Calculated properties

## (V_O + 2H) defect near the interface of SiO₂ on the polar surfaces of GaN, 2.5 Å into the amorphous SiO2 from interface 1, the Ga face, (0001), of GaN against SiO2
DFT (r2SCAN) results
remark: one site in one model; the defect moves or rebonds away from this site; this method missed its lab check
Si-H bond length, charge state +2: 1.475 Å
ω_e of the Si-H stretch, charge state +2: 2244 1/cm
anharmonic ν(Si-H), q = +2: 2176 1/cm
harmonic Si-D stretch wavenumber at charge state +2: 1614 1/cm
Si-D local vibrational mode (LVM) frequency with anharmonic correction, charge state +2: 1579 1/cm